First-principles data

[DFT (r2SCAN)] low-density a-InGaZnO₄ model with ρ = 5.53 g·cm⁻³, O atom (of a hydroxyl; neighbours Ga at 1.91 Å (which has 4 O), In at 2.08 Å (5 O); H at 0.989 Å; 0.99 Å from the defect) at interstitial H (charge +1; as a hydroxyl; nearest metals Ga at 2.4 Å, Ga at 2.5 Å, In at 2.7 Å, Ga at 2.8 Å and In at 3.5 Å) (remark: not checked against measurements; a learned potential made the glass; without the cell's charged background, about 0.2 eV higher per unit of positive charge; with the core hole its sign may differ): O 1s XPS binding energy shift (initial-state approximation) referenced to the mean of all O sites in the defect-free film = 1.04 eV, initial-state ΔBE(O 1s) vs. the same atom without the defect = 1.04 eV